[DFT (r2SCAN)] Fe2Ta4N (space group Fd-3m): mean on site force constant (Ta) = 254 N/m, mean on site force constant (Fe) = 176 N/m, mean on site force constant (N) = 252 N/m
[HSE06+SOC] Ca6Te5Se (space group C2/m), electrons: highest power factor over relaxation time (300 K) = 10 ×10¹⁰ W/(m K² s), highest power factor over relaxation time (600 K) = 27 ×10¹⁰ W/(m K² s), highest power factor over relaxation time (900 K) = 45 ×10¹⁰ W/(m K² s)
[DFT (r2SCAN)] Mg2Te2O7 (space group Cm): mean phonon frequency (Mg) = 318 cm-1, mean phonon frequency (Te) = 216 cm-1, mean phonon frequency (O) = 447 cm-1
[DFT (r2SCAN)] Y2MgSnO6 (space group R3) (remark: signs depend on the cell's orientation): piezoelectric stress coefficient (e11) = -0.01 C/m², piezoelectric stress coefficient (e14) = 0.05 C/m², piezoelectric stress coefficient (e15) = 0.29 C/m², piezoelectric stress coefficient (e22) = -0.08 C/m², piezoelectric stress coefficient (e31) = 0.66 C/m², piezoelectric stress coefficient (e33) = 1.96 C/m²